Calculated properties

YPtCuSi2 [I-4m2] was studied in r2SCAN, where its shear modulus equals 69.0 GPa, its Young's modulus of elasticity equals 179 GPa, its negative ratio of transverse to axial strain equals 0.30, its crystal density equals 8.20 g cm⁻³, its bulk modulus −V(∂P/∂V) equals 144 GPa and its Ranganathan–Ostoja-Starzewski anisotropy index equals 0.24.
Within r2SCAN, ZrF4 [C2/c] is found to have a shear modulus of 81.5 GPa, a Young's modulus of elasticity of 205 GPa, a negative ratio of transverse to axial strain of 0.26, a crystal density of 4.53 g cm⁻³, a bulk modulus −V(∂P/∂V) of 137 GPa and a Ranganathan–Ostoja-Starzewski anisotropy index of 0.35. Measurements on it find a density of 4.5 g/cm³.
LaAg6In6 [Immm] was studied in r2SCAN, where its shear modulus equals 37.6 GPa, its Young's modulus of elasticity equals 97.1 GPa, its negative ratio of transverse to axial strain equals 0.29, its crystal density equals 8.85 g cm⁻³, its bulk modulus −V(∂P/∂V) equals 77.5 GPa and its Ranganathan–Ostoja-Starzewski anisotropy index equals 0.14.
Ba2CoUO6 [Fm-3m] was studied in r2SCAN+U, where its shear modulus equals 50.1 GPa, its Young's modulus of elasticity equals 132 GPa, its negative ratio of transverse to axial strain equals 0.32, its crystal density equals 7.50 g cm⁻³, its bulk modulus −V(∂P/∂V) equals 122 GPa and its Ranganathan–Ostoja-Starzewski anisotropy index equals 0.11.
SrMg2Au2Zn2 [R-3m] was studied in r2SCAN, where its shear modulus equals 23.9 GPa, its Young's modulus of elasticity equals 63.3 GPa, its negative ratio of transverse to axial strain equals 0.32, its crystal density equals 7.26 g cm⁻³, its bulk modulus −V(∂P/∂V) equals 55.5 GPa and its Ranganathan–Ostoja-Starzewski anisotropy index equals 0.90.
Within r2SCAN, KSmP2S6 [P21] is found to have a shear modulus of 12.7 GPa, a Young's modulus of elasticity of 31.9 GPa, a negative ratio of transverse to axial strain of 0.25, a crystal density of 3.01 g cm⁻³, a bulk modulus −V(∂P/∂V) of 19.8 GPa and a Ranganathan–Ostoja-Starzewski anisotropy index of 1.2.
Within r2SCAN, ThCr2Si2-type SmCo2Si2 is found to have a shear modulus of 104 GPa, a Young's modulus of elasticity of 253 GPa, a negative ratio of transverse to axial strain of 0.22, a crystal density of 7.23 g cm⁻³, a bulk modulus −V(∂P/∂V) of 149 GPa and a Ranganathan–Ostoja-Starzewski anisotropy index of 0.37.
Y2MnPt3Ge4 [P-4m2] was studied in r2SCAN, where its shear modulus equals 43.3 GPa, its Young's modulus of elasticity equals 117 GPa, its negative ratio of transverse to axial strain equals 0.35, its crystal density equals 10.1 g cm⁻³, its bulk modulus −V(∂P/∂V) equals 128 GPa and its Ranganathan–Ostoja-Starzewski anisotropy index equals 0.46.
TiTa6Nb5 [Immm] was studied in r2SCAN, where its shear modulus equals 50.0 GPa, its Young's modulus of elasticity equals 137 GPa, its negative ratio of transverse to axial strain equals 0.37, its crystal density equals 12.3 g cm⁻³, its bulk modulus −V(∂P/∂V) equals 183 GPa and its Ranganathan–Ostoja-Starzewski anisotropy index equals 0.03.
Within r2SCAN+rVV10, Hf3Te4 [P63/m] is found to have a shear modulus of 33.2 GPa, a Young's modulus of elasticity of 83.2 GPa, a negative ratio of transverse to axial strain of 0.25, a crystal density of 8.63 g cm⁻³, a bulk modulus −V(∂P/∂V) of 55.7 GPa and a Ranganathan–Ostoja-Starzewski anisotropy index of 0.58.
Within r2SCAN, Co2PdSn4 [R-3m] is found to have a shear modulus of 50.0 GPa, a Young's modulus of elasticity of 130 GPa, a negative ratio of transverse to axial strain of 0.30, a crystal density of 8.82 g cm⁻³, a bulk modulus −V(∂P/∂V) of 106 GPa and a Ranganathan–Ostoja-Starzewski anisotropy index of 0.61.
Within r2SCAN+rVV10, Y2SnSb [Cmcm] is found to have a shear modulus of 37.8 GPa, a Young's modulus of elasticity of 95.5 GPa, a negative ratio of transverse to axial strain of 0.26, a crystal density of 6.10 g cm⁻³, a bulk modulus −V(∂P/∂V) of 67.2 GPa and a Ranganathan–Ostoja-Starzewski anisotropy index of 1.6.
Zr2Fe2Zn [Immm] was studied in r2SCAN, where its shear modulus equals 46.6 GPa, its Young's modulus of elasticity equals 124 GPa, its negative ratio of transverse to axial strain equals 0.32, its crystal density equals 7.22 g cm⁻³, its bulk modulus −V(∂P/∂V) equals 117 GPa and its Ranganathan–Ostoja-Starzewski anisotropy index equals 0.79.
Within r2SCAN, CaScMg6 [P-6m2] is found to have a shear modulus of 17.7 GPa, a Young's modulus of elasticity of 45.9 GPa, a negative ratio of transverse to axial strain of 0.30, a crystal density of 1.95 g cm⁻³, a bulk modulus −V(∂P/∂V) of 38.3 GPa and a Ranganathan–Ostoja-Starzewski anisotropy index of 1.1.
Nd2O2(O2) [C2/m] was studied in r2SCAN, where its shear modulus equals 59.5 GPa, its Young's modulus of elasticity equals 157 GPa, its negative ratio of transverse to axial strain equals 0.32, its crystal density equals 6.69 g cm⁻³, its bulk modulus −V(∂P/∂V) equals 141 GPa and its Ranganathan–Ostoja-Starzewski anisotropy index equals 0.46.
Sr2ScO3F [P4/nmm] was studied in r2SCAN, where its shear modulus equals 50.3 GPa, its Young's modulus of elasticity equals 130 GPa, its negative ratio of transverse to axial strain equals 0.29, its crystal density equals 4.53 g cm⁻³, its bulk modulus −V(∂P/∂V) equals 105 GPa and its Ranganathan–Ostoja-Starzewski anisotropy index equals 0.16.
Within r2SCAN, Ba2DyCu3O7 (DyBCO) [Pmmm] is found to have a shear modulus of 66.1 GPa, a Young's modulus of elasticity of 169 GPa, a negative ratio of transverse to axial strain of 0.28, a crystal density of 7.16 g cm⁻³, a bulk modulus −V(∂P/∂V) of 121 GPa and a Ranganathan–Ostoja-Starzewski anisotropy index of 0.49.
Sr2RhSn2 [C2/m] was studied in r2SCAN, where its shear modulus equals 20.9 GPa, its Young's modulus of elasticity equals 54.8 GPa, its negative ratio of transverse to axial strain equals 0.31, its crystal density equals 5.96 g cm⁻³, its bulk modulus −V(∂P/∂V) equals 47.8 GPa and its Ranganathan–Ostoja-Starzewski anisotropy index equals 0.55.
Within r2SCAN, LiOsF6 [R-3] is found to have a shear modulus of 19.2 GPa, a Young's modulus of elasticity of 42.7 GPa, a negative ratio of transverse to axial strain of 0.11, a crystal density of 5.16 g cm⁻³, a bulk modulus −V(∂P/∂V) of 16.4 GPa and a Ranganathan–Ostoja-Starzewski anisotropy index of 1.3.
Within r2SCAN, Pb2ZrTiO6 [P4mm] is found to have a shear modulus of 47.0 GPa, a Young's modulus of elasticity of 123 GPa, a negative ratio of transverse to axial strain of 0.31, a crystal density of 7.82 g cm⁻³, a bulk modulus −V(∂P/∂V) of 95.7 GPa and a Ranganathan–Ostoja-Starzewski anisotropy index of 1.7. In experiments on PbZr0.5Ti0.5O3 (alloy), the shear modulus is 30 GPa (ceramic, sample possibly porous) and the bulk modulus is 76 GPa (ceramic, sample possibly porous).
Within r2SCAN, TaNbMo6 [P4/mmm] is found to have a shear modulus of 110 GPa, a Young's modulus of elasticity of 288 GPa, a negative ratio of transverse to axial strain of 0.31, a crystal density of 10.9 g cm⁻³, a bulk modulus −V(∂P/∂V) of 254 GPa and a Ranganathan–Ostoja-Starzewski anisotropy index of 0.37.
Within r2SCAN+U, Ag5Ni2F12 [C2/m] is found to have a shear modulus of 13.4 GPa, a Young's modulus of elasticity of 37.2 GPa, a negative ratio of transverse to axial strain of 0.38, a crystal density of 5.59 g cm⁻³, a bulk modulus −V(∂P/∂V) of 50.0 GPa and a Ranganathan–Ostoja-Starzewski anisotropy index of 1.8.
CaLa [P4/nmm] was studied in r2SCAN, where its shear modulus equals 12.5 GPa, its Young's modulus of elasticity equals 31.1 GPa, its negative ratio of transverse to axial strain equals 0.24, its crystal density equals 3.62 g cm⁻³, its bulk modulus −V(∂P/∂V) equals 20.1 GPa and its Ranganathan–Ostoja-Starzewski anisotropy index equals 1.5.
Within r2SCAN, Y3Ag2Ga [P-3m1] is found to have a shear modulus of 29.6 GPa, a Young's modulus of elasticity of 78.1 GPa, a negative ratio of transverse to axial strain of 0.32, a crystal density of 6.48 g cm⁻³, a bulk modulus −V(∂P/∂V) of 71.8 GPa and a Ranganathan–Ostoja-Starzewski anisotropy index of 0.45.
CaSn2As2 [R-3m] was studied in r2SCAN+rVV10, where its shear modulus equals 35.7 GPa, its Young's modulus of elasticity equals 86.4 GPa, its negative ratio of transverse to axial strain equals 0.21, its crystal density equals 5.47 g cm⁻³, its bulk modulus −V(∂P/∂V) equals 48.2 GPa and its Ranganathan–Ostoja-Starzewski anisotropy index equals 1.3.
C26H14Cl2N2O4 [P-1] was studied in r2SCAN+rVV10, where its shear modulus equals 12.8 GPa, its Young's modulus of elasticity equals 32.9 GPa, its negative ratio of transverse to axial strain equals 0.28, its crystal density equals 1.61 g cm⁻³, its bulk modulus −V(∂P/∂V) equals 12.6 GPa and its Ranganathan–Ostoja-Starzewski anisotropy index equals 25.
Within r2SCAN, Pd2AuAl [P4/mmm] is found to have a shear modulus of 72.0 GPa, a Young's modulus of elasticity of 190 GPa, a negative ratio of transverse to axial strain of 0.32, a crystal density of 12 g cm⁻³, a bulk modulus −V(∂P/∂V) of 177 GPa and a Ranganathan–Ostoja-Starzewski anisotropy index of 0.49.
BaSr2CoO5 [I4/mcm] was studied in r2SCAN+U, where its shear modulus equals 51.0 GPa, its Young's modulus of elasticity equals 128 GPa, its negative ratio of transverse to axial strain equals 0.25, its crystal density equals 5.42 g cm⁻³, its bulk modulus −V(∂P/∂V) equals 86.7 GPa and its Ranganathan–Ostoja-Starzewski anisotropy index equals 0.11.
Y2MgZn4Ga3 [P-4m2] was studied in r2SCAN, where its shear modulus equals 49.5 GPa, its Young's modulus of elasticity equals 123 GPa, its negative ratio of transverse to axial strain equals 0.24, its crystal density equals 6.04 g cm⁻³, its bulk modulus −V(∂P/∂V) equals 79.7 GPa and its Ranganathan–Ostoja-Starzewski anisotropy index equals 0.11.
Within r2SCAN+U, NiCo2F6 [P42/mnm] is found to have a shear modulus of 36.8 GPa, a Young's modulus of elasticity of 100 GPa, a negative ratio of transverse to axial strain of 0.36, a crystal density of 4.66 g cm⁻³, a bulk modulus −V(∂P/∂V) of 118 GPa and a Ranganathan–Ostoja-Starzewski anisotropy index of 3.8.
Within r2SCAN+rVV10, BaSi2S5 [Fd-3m] is found to have a shear modulus of 16.4 GPa, a Young's modulus of elasticity of 42.6 GPa, a negative ratio of transverse to axial strain of 0.30, a crystal density of 2.96 g cm⁻³, a bulk modulus −V(∂P/∂V) of 35.6 GPa and a Ranganathan–Ostoja-Starzewski anisotropy index of 0.74.
Within r2SCAN, YPd4Sn12 [Im-3] is found to have a shear modulus of 13.5 GPa, a Young's modulus of elasticity of 38.3 GPa, a negative ratio of transverse to axial strain of 0.42, a crystal density of 7.69 g cm⁻³, a bulk modulus −V(∂P/∂V) of 79.6 GPa and a Ranganathan–Ostoja-Starzewski anisotropy index of 1.3.